Crystal  System  Theory  Remark  Solute segregation energy to the lowest-energy site from a substitutional site in bulk Au (negative if bound) [eV]
Tl at the fcc Au Σ5 (310)[001] symmetric tilt GB  0.54 nm² per solute atom  RPBE  the same calculation in r2SCAN missed its lab check  -0.72